Relaxed structures from a DFT study of the aqueous cleavage of the Si-Si bond of SiHF-Si on an edge of a ten-atom cage cut from silicon and capped with H, as on a (100) face (a cluster model of silicon) by water (helped by H3PO4); 3 further explicit waters

They can include metastable forms and fragments. Learned potentials proposed many of the starting structures.

The reactants' complex (1 F, 26 H, 8 O, 1 P and 10 Si atoms, singlet), relaxed in B3LYP-D4 in a continuum of water:
46
pbc="F F F"
F 2.951 -2.434 -0.523
Si 1.442 -1.773 -0.175
Si 1.719 -1.17 2.074
Si 3.876 -0.241 2.197
Si 4.012 1.621 0.767
Si 2.425 3.214 1.453
Si 0.265 2.295 1.319
Si 0.22 0.475 2.795
Si -0.079 1.763 -0.937
Si 1.418 0.09 -1.597
Si 3.576 1.01 -1.462
O -1.796 -1.499 -3.383
O -0.899 -0.957 0.265
P -2.253 -1.556 0.162
O -2.266 -3.123 0.089
O -3.048 -1.012 -1.103
O -3.203 -1.284 1.366
O -1.413 -3.997 -2.197
O -4.29 1.537 -0.809
O -3.832 1.147 1.838
H 0.589 -2.932 -0.498
H 1.649 -2.373 2.956
H 4.176 0.205 3.588
H 4.912 -1.243 1.818
H 5.378 2.217 0.858
H 2.722 3.638 2.851
H 2.525 4.422 0.586
H -0.726 3.324 1.755
H -1.147 -0.046 3.035
H 0.716 0.987 4.108
H 0.267 2.996 -1.709
H -1.489 1.448 -1.259
H 1.136 -0.328 -3.005
H 4.606 0.039 -1.928
H 3.686 2.223 -2.322
H -2.347 -1.448 -4.181
H -0.999 -0.981 -3.585
H -3.398 -0.3 1.593
H -1.894 -3.512 -0.778
H -2.567 -1.116 -1.979
H -0.467 -4.209 -2.158
H -1.47 -3.17 -2.728
H -3.723 2.212 -1.212
H -3.854 0.687 -1.027
H -4 1.451 0.908
H -3.108 1.7 2.17

The products' complex (1 F, 26 H, 8 O, 1 P and 10 Si atoms, singlet), relaxed in B3LYP-D4 in a continuum of water:
46
pbc="F F F"
F -2.215 2.322 -0.568
Si -0.9 2.195 -1.53
Si -1.04 0.176 -2.724
Si 0.58 -1.477 -2.304
Si 0.181 -2.89 -0.475
Si -1.957 -3.807 -0.812
Si -3.559 -2.091 -0.712
Si -3.227 -0.67 -2.55
Si -3.495 -1.006 1.372
Si -1.35 -0.342 2.063
Si 0.171 -2.088 1.729
O 2.932 3.297 -1.298
O 3.776 -1.244 0.08
P 3.168 0.193 0.36
O 3.964 1.018 -0.7
O 3.656 0.582 1.792
O 1.688 0.274 0.222
O 2.008 1.736 3.339
O 0.628 3.569 1.914
O 0.437 2.343 -0.591
H -0.963 3.4 -2.388
H -0.845 0.595 -4.145
H 0.443 -2.383 -3.486
H 1.949 -0.913 -2.361
H 1.184 -3.995 -0.561
H -2.248 -4.83 0.231
H -2.043 -4.475 -2.141
H -4.923 -2.682 -0.861
H -3.509 -1.463 -3.78
H -4.192 0.464 -2.517
H -4.023 -1.97 2.379
H -4.416 0.166 1.354
H -1.407 0 3.514
H 1.531 -1.777 2.24
H -0.332 -3.239 2.54
H 1.986 3.144 -1.076
H 3.578 1.942 -0.925
H 3.571 -1.915 0.754
H 3.226 4.006 -0.705
H 2.96 1.041 2.408
H 1.382 1.104 3.725
H 1.453 2.394 2.837
H 0.487 3.198 1.016
H -0.263 3.72 2.265
H 0.907 1.504 -0.258
H -0.942 0.876 1.332

An intermediate (1 F, 26 H, 8 O, 1 P and 10 Si atoms, singlet), relaxed in B3LYP-D4 in a continuum of water:
46
pbc="F F F"
F 2.358 -2.794 -0.766
Si 0.98 -1.831 -0.612
Si 1.253 -1.02 1.57
Si 3.543 -0.532 1.781
Si 4.14 1.07 0.165
Si 2.879 3.021 0.517
Si 0.588 2.539 0.314
Si 0.084 0.967 1.978
Si 0.229 1.788 -1.878
Si 1.42 -0.194 -2.231
Si 3.709 0.299 -2.014
O -1.552 -2.209 -3.777
O -1.107 -0.58 -0.388
P -2.517 -1.033 -0.521
O -3.54 -0.122 0.254
O -2.785 -2.477 0.019
O -3.047 -1.049 -1.996
O -2.197 -2.873 2.491
O -3.663 -0.653 3.079
O -3.408 2.436 -0.082
H -0.044 -2.86 -0.887
H 0.872 -2.064 2.572
H 3.844 0.022 3.132
H 4.373 -1.756 1.607
H 5.593 1.392 0.299
H 3.167 3.568 1.874
H 3.279 4.057 -0.477
H -0.191 3.792 0.552
H -1.373 0.772 2.161
H 0.602 1.537 3.259
H 0.793 2.832 -2.787
H -1.215 1.672 -2.211
H 1.164 -0.721 -3.606
H 4.538 -0.906 -2.3
H 4.115 1.359 -2.98
H -0.871 -1.619 -4.141
H -1.053 -2.935 -3.368
H -2.438 -1.485 -2.68
H -3.449 0.884 0.117
H -2.489 -2.66 0.982
H -2.662 -2.076 2.857
H -1.259 -2.752 2.709
H -3.674 -0.373 2.141
H -3.153 0.037 3.532
H -2.921 2.654 -0.893
H -2.917 2.879 0.63

An intermediate (1 F, 26 H, 8 O, 1 P and 10 Si atoms, singlet), relaxed in B3LYP-D4 in a continuum of water:
46
pbc="F F F"
F 0.069 0.514 1.071
Si -0.957 -0.938 0.273
Si -0.685 0.088 -1.823
Si 1.376 1.187 -2.021
Si 3.111 -0.316 -1.523
Si 3.041 -2.063 -3.091
Si 0.984 -3.188 -2.949
Si -0.729 -1.646 -3.406
Si 0.795 -4.089 -0.788
Si 0.844 -2.358 0.798
Si 2.902 -1.248 0.624
O -2.162 -0.391 1.403
O 0.033 3.035 1.308
P -1.312 3.782 1.602
O -0.892 5.297 1.722
O -2.222 3.692 0.338
O -1.981 3.356 2.863
O -1.834 0.909 3.597
O 0.678 0.406 3.717
O -3.731 1.65 0.285
H -1.886 -2.057 -0.22
H -1.801 1.036 -2.121
H 1.456 2.376 -1.13
H 1.581 1.674 -3.417
H 4.427 0.382 -1.639
H 4.157 -3.019 -2.837
H 3.226 -1.518 -4.467
H 0.954 -4.289 -3.959
H -2.049 -2.338 -3.389
H -0.526 -1.119 -4.787
H -0.468 -4.87 -0.672
H 1.923 -5.042 -0.578
H 0.701 -2.951 2.163
H 3.031 -0.184 1.658
H 4.04 -2.192 0.826
H -1.996 0.381 2.733
H -2.884 -1.034 1.483
H -0.011 2.035 1.18
H -0.472 5.69 0.936
H -2.841 2.865 0.285
H -1.917 1.897 3.34
H -0.843 0.749 3.799
H 1.253 1.129 4.012
H 0.71 0.429 2.736
H -3.899 1.36 -0.626
H -3.196 0.929 0.69

An intermediate (1 F, 26 H, 8 O, 1 P and 10 Si atoms, singlet), relaxed in B3LYP-D4 in a continuum of water:
46
pbc="F F F"
F -0.347 2.772 -0.197
Si -1.117 1.327 0.538
Si -0.845 0.106 -1.465
Si 0.398 -1.868 -1.167
Si -0.746 -3.467 0.113
Si -2.786 -3.974 -0.93
Si -4.077 -2.025 -1.135
Si -2.892 -0.495 -2.453
Si -4.366 -1.028 0.966
Si -2.266 -0.461 1.85
Si -1.184 -2.514 2.209
O 2.834 -1.26 2.271
O 4.248 0.654 1.426
P 3.547 1.798 0.674
O 2.971 1.22 -0.649
O 4.644 2.853 0.415
O 2.423 2.469 1.491
O 1.662 3.047 -1.878
O 3.828 4.651 -1.174
O 0.193 1.382 1.666
H -2.337 2.165 0.744
H -0.121 0.889 -2.514
H 0.726 -2.437 -2.506
H 1.698 -1.564 -0.502
H 0.08 -4.707 0.222
H -3.524 -4.991 -0.125
H -2.545 -4.568 -2.276
H -5.385 -2.352 -1.778
H -2.617 -1.086 -3.795
H -3.722 0.724 -2.679
H -5.135 -1.946 1.857
H -5.208 0.191 0.785
H -2.576 0.06 3.228
H 0.117 -2.304 2.913
H -1.963 -3.478 3.042
H 2.519 -1.79 1.519
H 2.023 -0.95 2.709
H 3.652 -0.128 1.773
H 2.441 1.892 -1.218
H 4.366 3.624 -0.233
H 1.38 2.858 -2.786
H 0.843 3.028 -1.323
H 3.022 4.22 -1.544
H 4.422 4.787 -1.93
H 1.476 2.009 1.535
H 0.245 0.663 2.311

An intermediate (1 F, 26 H, 8 O, 1 P and 10 Si atoms, singlet), relaxed in B3LYP-D4 in a continuum of water:
46
pbc="F F F"
F 3.347 0.035 -1.563
Si 2.188 -1.107 -1.42
Si 0.601 -0.827 -3.124
Si -1.401 -1.939 -2.558
Si -3.207 -0.584 -1.905
Si -3.311 1.265 -3.346
Si -1.407 2.595 -3.006
Si 0.434 1.409 -3.845
Si -1.097 3.079 -0.729
Si -0.79 1.087 0.479
Si -2.951 0.197 0.294
O 1.56 -0.966 0.105
O 1.197 1.248 3.541
P 1.932 -0.154 3.599
O 2.882 -0.032 4.816
O 2.869 -0.261 2.34
O 0.987 -1.3 3.73
O 0.657 -2.848 1.739
O -1.793 -3.459 1.349
O 4.592 1.866 4.902
H 2.908 -2.4 -1.457
H 1.202 -1.59 -4.261
H -1.086 -2.942 -1.5
H -1.808 -2.707 -3.77
H -4.442 -1.41 -2.074
H -3.39 0.829 -4.77
H -4.543 2.053 -3.055
H -1.527 3.84 -3.824
H 0.343 1.36 -5.333
H 1.709 2.104 -3.51
H -2.245 3.943 -0.308
H 0.108 3.962 -0.656
H -0.87 1.661 1.892
H -3.148 -0.981 1.2
H -4.117 1.089 0.583
H 0.971 -2.245 1.003
H 0.772 -0.269 0.203
H 0.489 1.333 2.861
H 3.558 0.742 4.829
H 2.425 -0.523 1.483
H 0.748 -2.275 2.589
H -0.337 -3.069 1.578
H -1.887 -3.828 0.455
H -2.356 -2.663 1.348
H 4.163 2.729 5.033
H 5.072 1.952 4.061

An intermediate (1 F, 26 H, 8 O, 1 P and 10 Si atoms, singlet), relaxed in B3LYP-D4 in a continuum of water:
46
pbc="F F F"
F 0.562 2.211 -2.699
Si -0.92 2.058 -1.998
Si -1.703 -0.105 -2.432
Si -0.045 -1.738 -2.08
Si -0.227 -2.937 -0.074
Si -2.431 -3.747 -0.035
Si -3.89 -1.954 0.367
Si -3.816 -0.456 -1.443
Si -3.251 -0.795 2.306
Si -1.201 0.256 1.839
Si 0.144 -1.674 1.87
O 3.549 -1.228 -0.302
O 2.092 0.833 -0.105
P 2.685 2.114 0.514
O 3.885 2.642 -0.304
O 3.266 1.906 1.925
O 1.54 3.155 0.553
O 3.329 2.939 -2.768
O 1.717 1.463 3.871
O -0.707 2.418 -0.405
H -1.71 3.14 -2.629
H -1.932 -0.056 -3.91
H -0.198 -2.714 -3.199
H 1.29 -1.103 -2.249
H 0.713 -4.095 -0.185
H -2.586 -4.759 1.049
H -2.768 -4.424 -1.321
H -5.293 -2.467 0.439
H -4.703 -0.953 -2.535
H -4.353 0.871 -1.026
H -3.299 -1.76 3.45
H -4.346 0.189 2.576
H -0.867 0.778 3.234
H 1.605 -1.369 1.932
H -0.09 -2.63 3.001
H 3.34 -1.698 -1.126
H 3.314 -1.849 0.408
H 2.69 -0.009 -0.184
H 3.701 2.761 -1.318
H 1.618 2.263 4.413
H 2.385 2.701 -2.844
H 3.797 2.304 -3.335
H 2.602 1.723 2.707
H 0.806 1.223 3.605
H 0.634 2.898 0.145
H -0.929 1.675 0.303
